| Compound | Method | Remark | E_th (thermochemical, 0 K) [eV] |
|---|---|---|---|
| gas-phase ion-pair dissociation e⁻ + RuF₅ → RuF₄⁺ + F⁻ + e⁻ | ωB97M-V//ωB97X-D3(BJ) | not checked against measurements; a ground state's spin is unsure | 10.73 |
| gas-phase ion-pair dissociation e⁻ + RhI₂ → RhI⁺ + I⁻ + e⁻ | PBE0-D3(BJ)//ωB97X-D3(BJ) | not checked against measurements; a ground state's spin is unsure | 7.37 |
| gas-phase DEA reaction CrOCl₃ + e⁻ → CrCl₃ + O⁻ | r²SCAN-D4//ωB97X-D3(BJ) | not checked against measurements | 3.21 |
| the gas-phase dissociative ionization e⁻ + YH2 → YH + H⁺ + 2 e⁻ | CCSD(T)//ωB97X-D3(BJ) | not checked against measurements | 16.07 |
| gas-phase ion-pair dissociation e⁻ + WClBr₃ → WBr₃⁺ + Cl⁻ + e⁻ | r²SCAN-D4//ωB97X-D3(BJ) | not checked against measurements; a ground state's spin is unsure | 8.30 |
| gas-phase DEA reaction SiF₂ClBr + e⁻ → SiFClBr + F⁻ | CCSD(T)//ωB97X-D3(BJ) | not checked against measurements | 3.41 |
| gas-phase dissociative electron attachment e⁻ + Hf(CH2SiMe3)Cl3 → HfCl3⁻ + CH2SiMe3 | r²SCAN-D4//ωB97X-D3(BJ) | not checked against measurements | 2.26 |
| ion-pair production in the gas phase (e + Co(SiH₃)(CO)₂ → Co(CO)₂⁺ + SiH₃⁻ + e) | ωB97M-V//ωB97X-D3(BJ) | not checked against measurements; a ground state's spin is unsure | 7.19 |
| the gas-phase dissociative electron attachment e⁻ + AlH(PH3) → Al(PH3) + H⁻ | ωB97M-V//ωB97X-D3(BJ) | not checked against measurements | 2.31 |
| gas-phase dissociative ionization e⁻ + SeHEt → SeEt + H⁺ + 2 e⁻ | ωB97M-V//ωB97X-D3(BJ) | not checked against measurements | 16.61 |
| gas-phase dissociative electron attachment e⁻ + Mn(allyl)2 → Mn(allyl) + allyl⁻ | B2GP-PLYP-D3(BJ)//ωB97X-D3(BJ) | not checked against measurements; a ground state's spin is unsure; spin-contaminated | 1.73 |
| the gas-phase dissociative ionization e⁻ + MnO → Mn⁺ + O + 2 e⁻ | CCSD(T)//ωB97X-D3(BJ) | not checked against measurements; a large triples correction | 11.10 |
| gas-phase dissociative electron attachment e⁻ + MoCp2Br → MoCp2⁻ + Br | ωB97M-V//ωB97X-D3(BJ) | not checked against measurements | 2.42 |
| the gas-phase dissociative electron attachment e⁻ + GeCl2(NMe2)2 → GeCl2(NMe2) + NMe2⁻ | B2GP-PLYP-D3(BJ)//ωB97X-D3(BJ) | not checked against measurements | 2.60 |
| the gas-phase dissociative ionization e⁻ + GaCl3(NMe3) → GaCl2(NMe3)⁺ + Cl + 2 e⁻ | B2GP-PLYP-D3(BJ)//ωB97X-D3(BJ) | not checked against measurements | 10.82 |
| the gas-phase dissociative electron attachment e⁻ + Ta(SH)5 → Ta(SH)4 + SH⁻ | PBE0-D3(BJ)//ωB97X-D3(BJ) | not checked against measurements | 0.33 |